Computed values

amorphous oxide of Ga and Zn in the atomic ratio 1:2, O atom (neighbours Ga at 1.83 Å (which has 4 O), Zn at 1.93 Å (4 O), Zn at 2.00 Å (4 O); 2.56 Å from the defect) at interstitial H (charge 0; as H on metal; nearest metals Zn at 1.9 Å, Zn at 1.9 Å, Zn at 2.8 Å, Ga at 2.9 Å and Ga at 3.4 Å)
functional: LAK on r²SCAN geometries
remark: a learned potential made the glass; the structure isn't a minimum in HSE06; this form is never the stable one in HSE06
¹⁷O a_iso: -12.3 MHz
principal ¹⁷O HFCC (smallest in magnitude): -4.1 MHz
principal ¹⁷O hyperfine coupling constant of intermediate magnitude: -4.2 MHz
oxygen-17 principal hyperfine parameter A of largest magnitude: -28.5 MHz

InGaZnO4 in the amorphous state, O atom (neighbours Ga at 1.85 Å (which has 3 O), Zn at 1.92 Å (5 O), In at 2.14 Å (5 O), Zn at 2.16 Å (4 O); 2.58 Å from the defect) at an O vacancy (charge +1; the missing O was bonded to 1 In, 1 Ga and 2 Zn; nearest metals Ga at 1.8 Å, Zn at 2.1 Å, Zn at 2.1 Å, In at 2.7 Å and In at 3.2 Å)
functional: r2SCAN
remark: not checked against measurements; a learned potential made the glass; this form is never the stable one in HSE06
¹⁷O a_iso: -44.9 MHz
principal ¹⁷O HFCC (smallest in magnitude): -36.0 MHz
principal ¹⁷O hyperfine coupling constant of intermediate magnitude: -36.2 MHz
oxygen-17 principal hyperfine parameter A of largest magnitude: -62.5 MHz

amorphous In-Ga-Zn oxide (In:Ga:Zn = 1:3:2), O atom (neighbours Ga at 1.86 Å (which has 4 O), Ga at 1.88 Å (3 O), Zn at 1.97 Å (4 O); 2.87 Å from the defect) at an O vacancy (charge +1; the missing O was bonded to 2 Ga and 1 Zn; nearest metals Ga at 1.7 Å, Zn at 2.9 Å, Ga at 3.0 Å, Ga at 3.1 Å and Ga at 3.3 Å)
functional: HSE06 on r²SCAN geometries
remark: not checked against measurements; a learned potential made the glass; this form is never the stable one in HSE06
¹⁷O a_iso: -82.0 MHz
principal ¹⁷O HFCC (smallest in magnitude): -71.0 MHz
principal ¹⁷O hyperfine coupling constant of intermediate magnitude: -72.0 MHz
oxygen-17 principal hyperfine parameter A of largest magnitude: -104 MHz

amorphous In-Ga-Zn-O (In:Ga:Zn = 1:3:6), O atom (neighbours Zn at 1.91 Å (which has 4 O), Zn at 1.95 Å (4 O), Zn at 2.08 Å (5 O), In at 2.15 Å (5 O); 4.81 Å from the defect) at interstitial H (charge 0; as H on metal; nearest metals Zn at 1.7 Å, Zn at 1.7 Å, Zn at 2.6 Å, Zn at 3.3 Å and Ga at 3.4 Å)
functional: r2SCAN
remark: a learned potential made the glass; the structure isn't a minimum in HSE06; this form is never the stable one in HSE06
¹⁷O a_iso: -16.9 MHz
principal ¹⁷O HFCC (smallest in magnitude): -0.1 MHz
principal ¹⁷O hyperfine coupling constant of intermediate magnitude: -0.4 MHz
oxygen-17 principal hyperfine parameter A of largest magnitude: -50.2 MHz